[r²SCANh] Zn3Ni36RhO40 (space group P-1): density = 6.95 g/cm³, energy above competing phases = 31 meV/atom
[r²SCAN+rVV10] AgZn2AlSe4 (space group I-42m): density = 5.17 g/cm³, energy above competing phases = 10 meV/atom, cohesive energy = 3.40 eV/atom
[r²SCAN] SrCu9Sn4 (space group I4/mcm): density = 8.18 g/cm³, energy above competing phases = -13 meV/atom, cohesive energy = 3.71 eV/atom, states at Fermi level = 0.18 per eV per atom
[r²SCAN] Bi2S6O21 (space group P-1): density = 4.01 g/cm³, energy above competing phases = -37 meV/atom, cohesive energy = 4.19 eV/atom
[revTPSS] Hf3Ge (space group P42/n): density = 12.79 g/cm³, states at Fermi level = 0.85 per eV per atom
[r²SCAN+rVV10] B3 BeTe: density = 5.06 g/cm³, energy above competing phases = -461 meV/atom, cohesive energy = 3.66 eV/atom; vs experiment: density 5.09 g/cm³ (zincblende, calculated (X-ray) density), cohesive energy 661 kJ/mol (heats of formation)
[r²SCAN] La2MgIrO6 (space group P21/c): density = 7.90 g/cm³, energy above competing phases = -18 meV/atom, cohesive energy = 6.14 eV/atom
[r²SCAN] Co12Al36C (space group Cm), no spin: density = 4.13 g/cm³, cohesive energy = 4.26 eV/atom, states at Fermi level = 0.243 per eV per atom
[r²SCAN] ZnAlPSe (space group R3m): density = 3.91 g/cm³, energy above competing phases = 9 meV/atom, cohesive energy = 3.53 eV/atom
[r²SCAN] Nb3MnFe8 (space group R3m): density = 8.06 g/cm³, energy above competing phases = 4 meV/atom, cohesive energy = 5.04 eV/atom, states at Fermi level = 0.73 per eV per atom
[r²SCAN+rVV10] α-Ca: density = 1.56 g/cm³, cohesive energy = 2.21 eV/atom, states at Fermi level = 1.244 per eV per atom; vs experiment: density 1.6 g/cm³ (fcc), cohesive energy 176 kJ/mol (sublimation enthalpy)
[r²SCAN+rVV10] Cs3As2Cl9 (space group Pnma): density = 3.52 g/cm³, energy above competing phases = -49 meV/atom, cohesive energy = 3.05 eV/atom
[r²SCAN] Hf2ZrGe2 (space group P4/mbm): density = 10.40 g/cm³, energy above competing phases = 28 meV/atom, cohesive energy = 6.05 eV/atom, states at Fermi level = 0.68 per eV per atom
[r²SCAN+rVV10] BiGaS3 (space group Ama2): density = 4.87 g/cm³, energy above competing phases = 43 meV/atom, cohesive energy = 3.55 eV/atom
[r²SCAN] ThCo2Ge2 (space group I4/mmm): density = 9.86 g/cm³, energy above competing phases = -54 meV/atom, cohesive energy = 5.20 eV/atom, states at Fermi level = 0.51 per eV per atom
[r²SCAN] Rb2EuF5 (space group Pnma): density = 4.75 g/cm³, energy above competing phases = -27 meV/atom, cohesive energy = 4.51 eV/atom